Calculated properties

Task: estimate the rev-vdW-DF2 result for an ordered monolayer of the amine C6H7N (R-NH2 → RNH2*, R = phenyl) on pristine (11̄02) face of the α polymorph of Al₂O₃ (2.74 molecules/nm², 2 per cell) (remark: not checked against measurements).
Answer: ΔE_rxn per molecule (vs uncoated surface + gas, negative if favourable) -1.88 eV and monolayer formation energy per unit area from the uncoated surface and the gas (negative if favourable) -5.2 eV/nm²

Task: estimate the r²SCAN+rVV10 on rev-vdW-DF2 geometries result for an ordered monolayer of the phosphonic acid C8H19O3P (R-PO(OH)2 → RPO3H* + ½ H2, R = octyl) on bare (111)-oriented rhodium surface (3.22 molecules/nm², 1 per cell) (remark: not checked against measurements).
Answer: ΔE_rxn per molecule (vs uncoated surface + gas, negative if favourable) -2.34 eV and φ (uncoated substrate) 5.26 eV